| compound | symmetry | case | theory | remark | result |
|---|---|---|---|---|---|
| CaHoTl2 | P4/mmm | - | r2SCAN meta-GGA | 4f levels left out | calculated energy band gap 0.00 eV |
| TiVAl2 | I4/mmm | - | r2SCAN meta-GGA | - | ΔHf -0.38 eV atom⁻¹ |
| BaNiO2 | Cmcm | (010) slab, NSP calculation | r2SCAN+rVV10 | - | γ_surf 0.81 J/m^2 |
| W3MnIr4 | P2/m | - | r2SCAN meta-GGA | - | magnetic moment 0.00 μB per atom |
| RaHfN2 | P4/nmm | (001) surface | HSE06, as a correction to r2SCAN+rVV10 | - | E_vac − E_VBM (HSE06) 1.83 eV; HSE06 electron affinity -0.12 eV |
| Fe3Pt | Pm-3n | (321) slab | r2SCAN meta-GGA | - | work function Φ 4.25 eV |
| Na2W2O7 | Cmce | - | r2SCAN meta-GGA | - | EST(h⁺) 0.87 eV; hole polaron level depth (ε_pol − E_VBM) 2.36 eV |
| Ir19Al14Si28 | I4/mmm | neutral Ir vacancy (V_Ir) | r2SCAN meta-GGA | - | net magnetic moment of the vacancy supercell relative to the pristine supercell 0.00 μB |
| Nb6O | Pmma | (110) slab | r2SCAN meta-GGA | - | γ_surf 2.36 J/m^2 |
| TiNbAl2 | Amm2 | - | r2SCAN meta-GGA | - | volume per atom 16.6 Å^3/atom |
| ordered Mg0.75Hg0.25Te | I-42m | - | r2SCAN+rVV10 | - | modulus of rigidity 13 GPa; tensile modulus 35 GPa |
| Pb16PdZr3Ti12O48 | P4mm | - | r2SCANh | - | calculated band gap with SOC 1.98 eV; density ρ 7.96 g/cc; formation energy ΔEcp relative to the most competing phases 30 meV atom⁻¹ |
| SrAlSbO | P6_3mc | - | r2SCAN+rVV10 | - | bulk modulus K 57 GPa |
| NaCaAsO4 | Cmcm | - | r2SCAN+rVV10 | - | modulus of rigidity 39 GPa; tensile modulus 102 GPa |
| Cu6CdAl8ThO24 | Pm-3 | (100) slab | r2SCAN meta-GGA | may be polar | γ_surf 1.74 J/m^2 |
| Sr3Mn2TiO9 | P-3m1 | - | HSE06 hybrid DFT | - | calculated energy band gap 2.80 eV |
| ordered In0.5Al0.5SiSe2S | I4/mcm | - | r2SCAN+rVV10 | - | ΔHf -0.68 eV atom⁻¹ |
| MgMnGa2N4 | Pmn21 | - | r2SCAN meta-GGA | - | density ρ 4.91 g/cc; formation energy ΔEcp relative to the most competing phases 198 meV atom⁻¹; cohesive energy Ec 4.27 eV atom⁻¹; total DOS at the Fermi energy 0.12 per eV per atom |
| CsNbO3 | Pbcm | - | r2SCAN meta-GGA | - | magnetic moment 0.00 μB per atom |
| LiBaSnTaO6 | R3 | - | r2SCAN meta-GGA | - | ΔHf -2.63 eV atom⁻¹ |
| LuTa2B6 | R-3m | (11-23) slab | r2SCAN meta-GGA | - | γ_surf 2.33 J/m^2 |
| BaCa7N4 | P21/m | - | DFT-LDA | - | density ρ 2.92 g/cc; formation energy ΔEcp relative to the most competing phases 45 meV atom⁻¹; total DOS at the Fermi energy 0.16 per eV per atom |
| KAcTe2 | Fd-3m | - | r2SCAN+rVV10 | - | ΔHf -1.76 eV atom⁻¹ |
| DyHoErYO6 | Ibca | - | r2SCAN meta-GGA | - | volume per atom 14.7 Å^3/atom |
| CaYO2 | P4/mmm | - | DFT (PBEsol) | - | surface energy γ of the lowest-energy face in its most stable termination 0.57 J/m^2; work function Φ for the most stable facet and termination 2.86 eV |
| NbCuAg | P-6m2 | (10-12) slab | r2SCAN meta-GGA | - | γ_surf 1.86 J/m^2 |
| Cs2MgCd2Te4 | Ibam | (001) slab | r2SCAN+rVV10 | - | ionisation energy 3.09 eV |
| CuMgTi2O6 | P-1 | - | r2SCAN+U | - | modulus of rigidity 78 GPa; tensile modulus 201 GPa |
| CuIn4Nb5O20 | P2/c | - | r2SCAN meta-GGA | - | density ρ 6.13 g/cc; formation energy ΔEcp relative to the most competing phases 26 meV atom⁻¹; cohesive energy Ec 5.79 eV atom⁻¹ |
| HfZrO4 | P21 | (11-1) surface | r2SCAN meta-GGA | - | γ_surf 1.22 J/m^2 |
| Ba2SrWO6 | C2/m | interstitial Ni | r2SCAN, against HSE06's band edges | - | donor ionization energy ΔED from the conduction band edge 1.18 eV; depth of the deepest CTL from the closest band edge 1.50 eV |
| Cu3Ga4Se8 | P-4 | (102) slab | r2SCAN meta-GGA | - | r2SCAN molecular adsorption energy of H2O -1.00 eV |